compound	space group	system	method	B LVM energy (lowest of 3 modes, fixed host) [meV]	energy quantum of the second-highest of the three localised boron vibrations with the host held fixed [meV]	highest of the three localised-mode energies of boron (frozen host) [meV]
trigonal V2N (divanadium nitride)	P-31m, #162	point defect B(i), other low-energy B position, 6 V + 2 N coordination, distance to nearest ideal V site 1.96 Å	DFT-r2SCAN	85	85	94